Calculated properties

r2SCAN gives Mn2SrBaO6 [P-6m2, hexagonal] (remark: not the ground state) a largest local magnetic moment (spin contribution) of 2.796 Bohr magnetons.
AM05 gives Al3As2Sb [Imm2] a computed width of the largest electronic gap close to EF of 1.032 eV and a computed occupied-unoccupied gap of 1.032 eV.
LDA predicts that a 2D sheet of GeS has an electron affinity χ of 3.47 eV.
PET-MAD-S 1.6 (machine-learned potential) gives YMg4Ba [P-6m2, hexagonal] an arithmetic mean of the Voigt and Reuss shear moduli of 18.23 GPa, an E_Hill of 44.67 GPa, an elastic stiffness constant C11 of 52.90 GPa, an elastic stiffness constant C12 of 15.66 GPa, an elastic stiffness constant C13 of 14.50 GPa and an elastic stiffness constant C33 of 48.95 GPa.
PBE predicts that the (11-20) surface of In2PSb [R3m] (6.7 Å film) has a nearest-neighbor distance averaged over all atoms of 2.644 Å, a separation of the film's two opposite outermost atomic planes of 5.279 Å and a shortest interatomic contact of 2.544 Å.
r²SCAN+D3(BJ) predicts that NbW3S8 [Cm] has an a of 11.15 Å, a unit cell dimension b of 6.440 Å, a lattice constant c of 6.317 Å, a ρ of 6.896 g/cm3, a nearest-neighbor distance averaged over all atoms of 2.410 Å and an angle between the a and c axes of the conventional cell of 107.0 degrees.
LDA predicts that Mn substituting for Sn (next to 2 Ge and 2 Si) in Sn3Si3Ge10 [Imm2, orthorhombic] (1-in-6 replacement) (remark: doubtful: the moment doesn't fit the electron count, so bands are partly filled on this k-mesh) has a total magnetic moment per cell of 3.427 Bohr magnetons and a largest local magnetic moment (spin contribution) of 3.692 Bohr magnetons.
PBE+D3(BJ) gives the (110) facet of ZnTe (8.7 Å thick layer) an electron affinity χ of 3.50 eV. When ZnTe (cubic, F-43m) is measured, the electron affinity is 3.5 eV.
LDA predicts that the (001) surface of FeB [Pnma] (7.9 Å film) has a work function of 5.14 eV. Experimentally, FeB (Pnma) has a work function of 3.6 eV.
PBE gives Ga3PAs2 [P3m1] a computed width of the largest electronic gap close to EF of 0.785 eV and a computed occupied-unoccupied gap of 0.785 eV.
PBE gives the (100) facet of t-HfO2 (10.8 Å thick layer) a specific surface energy of 1.00 J/m2.
optB88-vdW gives the (010) facet of Zn3S2Se [Imm2, orthorhombic] (17.3 Å thick layer) (remark: doubtful: it includes the strain energy of another functional's geometry) a specific surface energy of 0.64 J/m2.
HSE06@PBE predicts that SnGeSb4Te8 [Cm, monoclinic] (remark: doubtful: the step to a band edge, which was taken from another method's bands, may not hold here) has a computed lowest direct bandgap of 0.266 eV.
r2SCAN gives Ni substituting for Rh in C16 RhZr2 (1-in-8 replacement) a density of states within about 0.4 eV of the Fermi energy of 1.184 states/eV per atom.
PBEsol gives neutral interstitial B in hexagonal TaB2 (calculated in a cell of 24 atoms) a density of states within about 0.4 eV of the Fermi energy of 0.263 states/eV per atom.
revPBE predicts that the (100) surface of Hg5Se2Te3 [C2] (5.1 Å film) (remark: doubtful: the cells may differ in a second way, such as a distortion that only some of them made, so their differences needn't come from the stated change) has an electron affinity χ of 3.56 eV.
PET-MAD-S 1.6 (machine-learned potential) predicts that Ge5Si3C2 [Cm, monoclinic] has an arithmetic mean of the Voigt and Reuss shear moduli of 69.97 GPa and an E_Hill of 172.0 GPa.
rev-vdW-DF2 gives a 2D sheet of SnPbO2 [P4mm, tetragonal] (2L) (remark: doubtful) an electron affinity χ of 4.52 eV.
PBEsol predicts that a neutral Sb-on-Co antisite in half-Heusler ZrCoSb [F-43m] (24-atom cell) (remark: doubtful: the moment doesn't fit the electron count, so bands are partly filled on this k-mesh) has a computed width of the largest electronic gap close to EF of 0.381 eV and a computed occupied-unoccupied gap of 0.000 eV.
PBE+D4 predicts that the (10-10) facet of NiAs-type MgTe (14.5 Å thick layer) has an electron affinity χ of 4.37 eV.
PBEsol predicts that TaTiO4 [P2_1/c, monoclinic] has a density of states within about 0.4 eV of the Fermi energy of 0.467 states/eV per atom, a spin polarization around the Fermi energy of 58.55 % and a largest local magnetic moment (spin contribution) of 0.747 Bohr magnetons.
PBE+D3(BJ) gives a neutral vacant Al site in AlGaAsSb [Pmm2, orthorhombic] (32 atoms per supercell, pure elements as reference) (remark: doubtful: it includes the strain energy of another functional's geometry) a formation energy E_f of 2.70 eV.
PBE+D3(BJ) predicts that a 2D sheet of CuSe [P4/nmm, tetragonal] (1-layer) has a cleaving energy of 0.77 J/m2.
PBEsol gives neutral interstitial Al in AlGaInP3 [P3m1, trigonal] (calculated in a cell of 24 atoms) a maximum atomic displacement in the host lattice of 2.459 Å.